DFT results

AuAl2 (space group Fm-3m), free-standing 1.7 nm thick (100) film, 11 atomic layers, both faces Al-terminated, 300 K, current along [011] / RPBE on rescaled r2SCAN geometries (remark: not checked against measurements) / ballistic conductance per unit width at E − EF = -0.2 eV 17.3 G₀/nm / ballistic conductance per unit width at E − EF = -0.1 eV 17.4 G₀/nm / ballistic conductance per unit width at E − EF = +0.1 eV 15.0 G₀/nm / ballistic conductance per unit width at E − EF = +0.2 eV 14.4 G₀/nm
reaction cyclo[CH(CH3)CH2N(CH3)2SiO]* → SiOCH(CH2N(CH3)2)(CH3)* on Ni(111) / r2SCAN+rVV10//rev-vdW-DF2 (remark: not checked against measurements) / reaction energy with each species adsorbed separately 0.07 eV